Computed values

Bi_Te (site 2 of 4) in Hg8SeTe7 (#111) (sublattice concentration 1/14) was studied in SCAN+rVV10, where its ΔE_sub equals 0.87 eV.
As_Te (site 4 of 4) in Pb7SSe2Te4 (#1) (sublattice concentration 1/8) was studied in HSE06 hybrid DFT (remark: doubtful: it includes the strain energy of another functional's geometry), where its ΔE_sub equals 1.45 eV.
In_Ag in Mg4La5Ag (#123) (sublattice concentration 1/4) was studied in BEEF-vdW (remark: doubtful: it includes the strain energy of another functional's geometry), where its ΔE_sub equals -0.38 eV.
Ge_Si in chalcopyrite MgSiAs2 (sublattice concentration 1/16) was studied in PET-OMAD-S+D3(BJ) (machine-learned potential), where its ΔE_sub equals 0.24 eV.
Ru_Ga (site 2 of 2) in 3R-GaSe (sublattice concentration 1/14) was studied in HSE06+D3(BJ) (remark: doubtful: it includes the strain energy of another functional's geometry), where its ΔE_sub equals 2.76 eV.
Within MACE-MPA-0 (machine-learned potential), Al substituting for Zn (next to 8 Sc and 6 Zn) in Sc5FeZn4 (P4/mmm) (1 in 16) is found to have a ΔE_sub of -0.16 eV.
Within GGA-PBEsol, Si substituting for Sb in Ga5AlP4Sb2 (Pmm2) (1 in 8) is found to have a ΔE_sub of 0.49 eV.
Cd_Co in Co3Si (#194) (sublattice concentration 1/18) was studied in vdW-DF-cx (remark: doubtful: it includes the strain energy of another functional's geometry), where its ΔE_sub equals 2.34 eV.
P_S (site 3 of 6) in Hg2Zn2S3Te (#6) (sublattice concentration 1/12) was studied in r2SCAN meta-GGA (remark: doubtful), where its ΔE_sub equals 1.04 eV.
Cu_Pd (next to 2 Mo and 10 Pd) in MoPd7 (#69) (sublattice concentration 1/28) was studied in MACE-MPA-0 (machine-learned potential), where its ΔE_sub equals 0.15 eV.
Within HSE06 hybrid DFT, Al_B (site 2 of 2) in Ca4LuB3O10 (#8) (sublattice concentration 1/6) is found to have a ΔE_sub of 0.52 eV.
Ga_Zn (site 2 of 2) in Cd2Hg3Zn3Te8 (#81) (sublattice concentration 1/6) was studied in PET-OMAD-S (machine-learned potential), where its ΔE_sub equals 0.34 eV.
Within HSE06 hybrid DFT, Sn_P in Cu3PSe4 (#121) (sublattice concentration 1/5) (remark: doubtful: it includes the strain energy of another functional's geometry) is found to have a ΔE_sub of -0.47 eV.
Within r2SCAN meta-GGA, Pt_Si in B20 RuSi (sublattice concentration 1/16) is found to have a ΔE_sub of 3.00 eV.
Ir substituting for Pt (site 2 of 4) in Sc2NbPt9 (P4/mmm) (1 in 18) was studied in HSE06 hybrid DFT, where its ΔE_sub equals 0.91 eV.
Within HSE06 hybrid DFT, Sc substituting for Ti (site 1 of 2) in TaTi3C4 (Cmmm) (1 in 12) (remark: doubtful: it includes the strain energy of another functional's geometry) is found to have a ΔE_sub of 0.85 eV.
Ti substituting for Cr in CrFe2Al (P4/mmm) (1 in 8) was studied in r2SCAN meta-GGA (remark: doubtful: the cells may be in different spin or electronic states, so their differences needn't come from the stated change), where its ΔE_sub equals -2.06 eV.
Within GGA-PBEsol, Ge_C (next to 3 Cr and 3 Ti) in TiCr3C2Si2 (#156) (sublattice concentration 1/8) is found to have a ΔE_sub of 3.93 eV.
W substituting for Zr in ZrInSeS (R3m) (1 in 7) was studied in DFT-LDA (remark: doubtful: it includes the strain energy of another functional's geometry), where its ΔE_sub equals 3.22 eV.
Bi_Sn (site 1 of 3) in Sr2Cu3ZnSn4 (#21) (sublattice concentration 1/12) was studied in r2SCAN meta-GGA, where its ΔE_sub equals 0.28 eV.
Within optB88-vdW, Cr substituting for V in Ba2VS4 (P21/m) (1 in 4) (remark: doubtful: it includes the strain energy of another functional's geometry) is found to have a ΔE_sub of 0.89 eV.
Within r2SCAN+rVV10, Mn_Ir (next to 12 Ir) in RuIr7 (#225) (sublattice concentration 1/28) is found to have a ΔE_sub of -0.87 eV.
Zr_In in rock-salt InAs (sublattice concentration 1/16) was studied in HSE06 hybrid DFT (remark: doubtful: it includes the strain energy of another functional's geometry), where its ΔE_sub equals -2.00 eV.
Within MACE-MPA-0 (machine-learned potential), Si_Sb (next to 3 Al and 1 Ga) in Ga3Al5As6Sb2 (#8) (sublattice concentration 1/6) is found to have a ΔE_sub of 0.46 eV.